DFT results

With HSE06, we obtain for Mn2V5O8 in C2/m, no. 12 a HSE06 band gap of 1.37 eV.
With HSE06, we obtain for Cs2ThCl6 in Fm-3m, no. 225 a calculated smallest direct band-gap energy Eg,dir of 6.49 eV.
With PBE, we obtain for BaSm2PdO5 in P4/mbm, no. 127 an enthalpy of formation of -2.62 eV/atom.
With r²SCAN+rVV10, quasi-harmonic to first order, we obtain for antiperovskite Fe3PtN a mean linear thermal expansion coefficient at 300 K from r2SCAN of 13.5 ppm/°C, an average linear thermal expansion coefficient from 300 to 1000 K calculated with r2SCAN of 14.7 ppm/°C, an average Grüneisen parameter at 300 K (r2SCAN) of 2.77 and an isochoric temperature derivative of pressure at 300 K from r2SCAN of 8.89 MPa/K.
Calculations on Li2FeTe2 in Ibam, no. 72 with r²SCANh yield a r²SCANh bandgap Eg of 1.76 eV and a ΔEg (smallest vertical gap minus band gap, r²SCANh) of 0.05 eV.
Calculations on RbNa2BP2 in I4/mmm, no. 139 with r²SCAN+rVV10 yield a volume of 25.9 Å^3/atom.
With r²SCAN+rVV10, we obtain for BaThZn4Si4 in P4/mmm, no. 123 a compression modulus of 68 GPa.
Calculations on Re2FeCoSi2 in Ama2, no. 40 with r2SCAN yield a shear modulus μ of 182.2 GPa and an E of 460 GPa.
With G0W0@r²SCAN, we obtain for Rb2AgInBr6 in I4/m, no. 87 a calculated minimum direct gap minus fundamental gap from G0W0, excluding exciton binding of 0.00 eV.
Calculations on CoO(OH) in Pmn2_1, no. 31 with r2SCAN yield a crystal density of 5.60 g/cm³, a formation energy with respect to competing phases of 14 meV atom⁻¹ and a cohesive energy Ec of 4.42 eV/atom. Experiment gives CoO(OH) (heterogenite, R-3m) a density of 4.931 g/cm³ (calculated from X-ray cell).
With r²SCAN+U fit to orders, we obtain for CrGeO4 in I4_1/a, no. 88 (transition: Curie) a Curie temperature TC in the mean-field approximation (energy-mapping method) of 344 K, a θCW (fit to energies of magnetic configurations) of 344 K, a magnon bandwidth from energy mapping of 168 meV and a spin stiffness D (fit to magnetic orderings) of 186 meV Å².
Calculations on NaMnHO in I2_12_12_1, no. 24 with r2SCAN yield a largest altermagnetic splitting between spin-up and spin-down bands of 0.31 eV, an average AM spin splitting of 0.086 eV and an energy of the lowest non-altermagnetic order relative to the lowest altermagnetic order of 32.9 meV per magnetic atom.
Calculations on OsVF8 in P2/c, no. 13 with r²SCAN+U yield a crystal density of 5.02 g/cm³ and an electronic density of states at the Fermi level N(EF) of 0.12 per eV per atom.
With vdW-DF3-opt2, we obtain for LuBiSe3 in P21/m an enthalpy of formation of -1.06 eV/atom.
Calculations on Na2Pt3Si5 in Ibam, no. 72 with r2SCAN yield a N_Si,p(EF) of 0.201 per eV per atom of any kind.
Calculations on Li2CoGe in F-43m, no. 216 with r2SCAN yield an enthalpy of formation of -0.17 eV/atom.
With r2SCAN, we obtain for Na3MoS3 in C2/m, no. 12 a calculated VBM–CBM gap of 1.15 eV.
Calculations on Mn2NiSi6 in Pmmm with r2SCAN yield a shear modulus μ of 128 GPa and an E of 311 GPa.
With r2SCAN, we obtain for Li5Mn2BiN2 in Cmcm, no. 63 a largest atomic magnetic moment of 3.46 μB, a magnetisation μ0M of 0.00 T, an absolute value of the spin polarization at EF of 0.0 % and an energy of the lowest non-ferromagnetic order relative to the ferromagnetic state of -870 meV per magnetic atom.
With r2SCAN, we obtain for ordered Cs0.5Na0.5Sn in C2/c, no. 15 a volume of 40.6 Å^3/atom.
Calculations on KCuP in P6_3/mmc, no. 194 with r2SCAN yield a magnetization M of 0.00 μ_B/atom.
Calculations on Ba2Mn2PdSb4 in P4mm, no. 99 with r2SCAN yield a largest atomic magnetic moment of 4.21 μB, a magnetisation μ0M of 0.00 T, an absolute value of the spin polarization at EF of 0.0 % and an energy of the lowest non-ferromagnetic order relative to the ferromagnetic state of -234.4 meV per magnetic atom.
With HSE06, we obtain for ordered GeTe0.5Se0.5 in P6_3mc, no. 186 a calculated VBM–CBM gap of 0.35 eV.
Calculations on KVAs in P4/nmm, no. 129 with r²SCAN+rVV10 yield a volume of 24.5 Å^3/atom.
With r²SCAN+rVV10, we obtain for Cs3TlBr6 in R-3c a volume of 38.2 Å^3/atom.
With r2SCAN, we obtain for Rb4Au2Te in I4/mmm, no. 139 a crystal density of 4.86 g/cm³ and a cohesive energy Ec of 2.40 eV/atom.
Calculations on RhSbO4 in Cmmm, no. 65 with r2SCAN yield a crystal density of 7.18 g/cm³, a formation energy with respect to competing phases of 34 meV atom⁻¹ and a cohesive energy Ec of 4.50 eV/atom.
Calculations on CrPaF7 in Imma, no. 74 with r²SCAN+U yield a crystal density of 4.19 g/cm³, a formation energy with respect to competing phases of 96 meV atom⁻¹ and an electronic density of states at the Fermi level N(EF) of 0.53 per eV per atom.
With r2SCAN, we obtain for CaB2C4 in Amm2, no. 38 a crystal density of 2.43 g/cm³, a cohesive energy Ec of 6.58 eV/atom and an electronic density of states at the Fermi level N(EF) of 0.14 per eV per atom.
With DD-r²SCANH with spin-orbit coupling, we obtain for rock-salt AgCl in Fm-3m a lowest direct band-to-band transition energy minus band gap in DD-r2SCANH of 2.25 eV.
With PBE, we obtain for Al2SiO5 in C2/c, no. 15 a magnetization M of 0.00 μ_B/atom.
With r2SCAN, we obtain for Pb(AsF6)F3 in C2/c, no. 15 a crystal density of 4.57 g/cm³, a formation energy with respect to competing phases of 17 meV atom⁻¹ and a cohesive energy Ec of 3.36 eV/atom.